DFT results

a BaLa4(101) slab [I4/mmm] (film 3.7 angstroms in thickness) was studied in r2SCAN meta-GGA, where its surface energy equals 0.7 J/m².
Within r2SCAN meta-GGA, BaPbMgN6Ge6O6 [R3] is found to have a mean atomic volume of 15 A^3/atom.
Within PET-OMat-S (machine-learned potential), HfTiNi2 [R-3m] is found to have an elastic stiffness constant C44 of 47.19 GPa, a Hill-averaged Poisson ratio of 0.337, a polycrystalline P-wave velocity of 4.630 km/s, a transverse elastic wave velocity in the polycrystal of 2.294 km/s and a Debye temperature (elastic) of 310.0 K.
Within r2SCAN meta-GGA, the (101) surface of Fe5Co3Pt2 [P4/mmm] (10.8 Å film) is found to have an electronic DOS in a window of about ±0.2 eV centered on the Fermi energy of 0.395 states/eV per atom, a spin polarization around the Fermi energy of -31.51 % and a largest on-site spin moment of 3.368 Bohr magnetons.
Within HSE06 hybrid DFT, the (100) surface of FrAuI2Cl [I4/mmm] (16.2 Å film) is found to have a theoretical bandgap energy of 1.7 eV.
Within DFT (PBEsol), the (100) surface of FeCoPt [I4mm] (6.7 Å film) is found to have a surface energy of 2.4 J/m².
Within HISS, a TaWCN(11-20) slab [P-6m2] (film 4.4 angstroms in thickness) is found to have a work function of 4.4 eV.
Within HLE16, a neutral scandium monovacancy (site 3 of 3) in YSc3Al4N8 [Cm] (64-atom host supercell) is found to have a theoretical width of the largest electronic gap close to EF of 1.524 eV and a theoretical energy of the lowest unoccupied state relative to the highest occupied state of 0.000 eV.